Simulation summary

r2SCAN+rVV10 gives magnesium(0001) on lithium tantalate (101̄0) a spacing of 1.50 Å.
r2SCAN+rVV10 gives iron(110) on sodium chloride (001) a spacing of 2.79 Å.
r2SCAN+rVV10 gives CuZn(110) on Al-ended lithium aluminate (101) a spacing of 1.69 Å.
r2SCAN+rVV10 gives cobalt(0001) on beryllium oxide (112̄0) a spacing of 2.16 Å.
r2SCAN+rVV10 predicts that palladium(111) on barium sulfate (100) has a spacing of 2.16 Å.
r2SCAN+rVV10 predicts that gold(001) on corundum-type alumina(0001) has a spacing of 2.26 Å.
r2SCAN+rVV10 predicts that Pt₃Sn(111) on tungsten trioxide (010) has a spacing of 2.09 Å.
r2SCAN+rVV10 gives Pt(001) on HfSiO4(100) (zircon structure) a spacing of 1.80 Å.
r2SCAN+rVV10 gives iron(110) on anatase-type titanium dioxide (101) a spacing of 1.55 Å.
r2SCAN+rVV10 predicts that nickel(111) on indium tantalate (010) has a spacing of 1.82 Å.
r2SCAN+rVV10 predicts that Au(111) on MgO(110) (rock salt structure) has a spacing of 2.43 Å.
r2SCAN+rVV10 gives thallium(0001) on niobium pentoxide (100) a spacing of 2.52 Å.
r2SCAN+rVV10 gives cadmium(0001) on dimolybdenum carbide (101) a spacing of 1.98 Å.
r2SCAN+rVV10 predicts that thallium(0001) on lanthanum scandate (010) has a spacing of 2.11 Å.
r2SCAN+rVV10 gives Ag(111) on Na2O(111) (antifluorite structure) a spacing of 2.88 Å.
r2SCAN+rVV10 gives iridium(111) on SnO2-ended barium stannate (001) a spacing of 2.16 Å.
r2SCAN+rVV10 predicts that Ga(010) on ZrO2(110) (polar orthorhombic hafnia structure) has a spacing of 1.91 Å.
r2SCAN+rVV10 predicts that Ni(111) on Hf-ended SrHfO3(101) (orthorhombic perovskite structure) has a spacing of 2.15 Å.
r2SCAN+rVV10 gives lead(111) on dimolybdenum carbide (101) a spacing of 2.00 Å.
r2SCAN+rVV10 predicts that rhenium(0001) on baddeleyite-type hafnium oxide (111) has a spacing of 1.92 Å.
r2SCAN+rVV10 predicts that titanium(0001) on yttrium orthoaluminate (100) has a spacing of 1.30 Å.
r2SCAN+rVV10 gives lead(001) on lithium phosphate (110) a spacing of 2.94 Å.
r2SCAN+rVV10 gives iridium(111) on aluminum phosphate (101̄2) a spacing of 1.98 Å.
r2SCAN+rVV10 gives thallium(0001) on β-silicon nitride-type silicon nitride (0001) a spacing of 2.01 Å.
r2SCAN+rVV10 predicts that tantalum(110) on C54-type titanium disilicide (001) has a spacing of 2.14 Å.
r2SCAN+rVV10 gives Mo(110) on PbF2(111) (fluorite structure) a spacing of 1.64 Å.
r2SCAN+rVV10 gives CuPd(110) on β-gallia-type gallium oxide (100) a spacing of 2.30 Å.
r2SCAN+rVV10 predicts that iridium(111) on polar orthorhombic hafnia-type zirconia(100) has a spacing of 1.93 Å.
r2SCAN+rVV10 gives lead(111) on aluminum fluoride (112̄0) a spacing of 2.94 Å.
r2SCAN+rVV10 gives magnesium(0001) on Hf-ended strontium hafnate (101) a spacing of 2.07 Å.
r2SCAN+rVV10 gives niobium(110) on calcium fluoride (111) a spacing of 2.36 Å.
r2SCAN+rVV10 gives nickel monoaluminide (110) on Sr-ended strontium zirconate (101) a spacing of 2.39 Å.